First-principles data

Formula, Symmetry, Case, Theory, Remark, Result
ferroelectric LiTaO₃, "R3c, rhombohedral", "Pt interstitial, chemical potentials referenced to the elemental phases", HSE06, a lower state may be missing; an unsure finite-size correction; the guest may have taken a host atom's site; a hybrid suits this metal reservoir poorly; not checked against measurements, "defect formation energy ΔHD,q (q = +6, EF = EV) -9.15 eV"
"α-cristobalite SiO2(101) with 4.9 F per nm², then modified (O replaced by 2 F: 0.6 per nm²)", -, "recoil ejection of Si from the surface, kick along the outward normal to the Si atom and not to its ligands, which has 2 Si-O and 2 Si-F bonds to the surface or its ligands and lies 1.00 Å below the highest atom, 1.63 nm² cell at 0 K, one trajectory after a recoil of 20.26 eV, the departing fragment being the kicked atoms with any ligands that hung on them, less any that have broken away", r2SCAN molecular dynamics, -, upward displacement of the departing fragment at t = 11.41 fs 0.52 angstrom; upward displacement of the departing fragment at t = 25.78 fs 1.03 angstrom; upward displacement of the departing fragment at t = 42.79 fs 1.55 angstrom; upward displacement of the departing fragment at t = 61.05 fs 2.04 angstrom; upward displacement of the departing fragment at t = 80.34 fs 2.52 angstrom
ordered Hf₀.₅Zr₀.₅O₂, "Pc, monoclinic", "Al incorporated on the Zr sublattice neighboring Al incorporated on the Zr sublattice, polar orthorhombic phase, Hf and Zr in alternate (001) planes, charge -1, spin 1/2, about C1 symmetry, nucleus: Zr with 7 O at 2.04 to 2.32 Å, 3.55 Å from the atom with the most spin", HSE06, this charge is never the stable one; the isotropic part is numerically unsure by about 3 MHz; the isotropic part lacks core polarization, A(⁹¹Zr) principal value (smallest in magnitude) 3.14 MHz; ⁹¹Zr hyperfine interaction tensor eigenvalue of second-largest magnitude 4.44 MHz; zirconium-91 principal hyperfine coupling (largest in magnitude) 4.86 MHz
AlN(0001) with NH₃ adsorbed on a quarter of the first-layer Al atoms and NH₂ on all the others, -, "surface N atom (bonded to 2 H, N and Al; donating an H bond to N; 0.2 Å below the adsorbate-free surface's top heavy atom; one of 2 alike) beside reacted ClF3 (split into ClF2 (with no bond to the surface) and F (on H)), surface coverage 1.00 nm⁻²", r2SCAN on r2SCAN+rVV10 geometries, the slab has an unscreened polarization field; other products may be lower, "Bader charge on N in the ground state -1.11 e; Bader atomic charge q(N) in the core-hole final state, hole charge counted -1.04 e; initial-state ΔBE(N 1s) range across like atoms (max − min) 0.27 eV"